We ran DFT-r2SCAN on InCuSSe [I2_12_12_1] (-0.75% uniaxial deformation along [001]) and found that its distance from indium to the furthest atom in its first coordination sphere is 2.594 Å and its mean strain normal to the load axis is 0.296 %.

We ran DFT-r2SCAN on In2La3 [Immm] (-1.2% (010) biaxial strain) and found that its distance from indium to the furthest atom in its first coordination sphere is 3.476 Å and its strain along the (010) plane normal is 0.890 %.